C₈H₇ClO₃ (space group P2₁) | r2SCAN+rVV10 | effective mass of electrons 23.00 m0
Cd₂MnSbO₆ (space group C2/m) | r2SCAN+U | effective mass of electrons 2.80 m0
Ga₂HfBr₆ (space group P3̄1m) | r2SCAN+rVV10 | effective mass of electrons 5.00 m0
metanatrolite (Na2Al2Si3O10) (space group C2) | r²SCAN | effective mass of electrons 0.48 m0
K2NiF4-type Ba₂ZrS₄ | r2SCAN+rVV10 | effective mass of electrons 0.29 m0
K4SnSe4 (space group Pnma) | r2SCAN+rVV10 | effective mass of electrons 0.41 m0
NaNpMo₂O₈ (space group I4̄) | r²SCAN | effective mass of electrons 2.10 m0
YAsTe (space group Pnma) | r2SCAN+rVV10 | effective mass of electrons 0.21 m0
C26H20N6 (space group P-1) | r2SCAN+rVV10 | effective mass of electrons 6.60 m0
ScPaGeO₆ (space group P3̄1c) | r²SCAN | effective mass of electrons 32.00 m0
C13H19NO2 (space group P-1) | r2SCAN+rVV10 | effective mass of electrons 7.90 m0
Tl2PaI2Cl4 (space group C2/m) | r2SCAN+rVV10 | effective mass of electrons 20.00 m0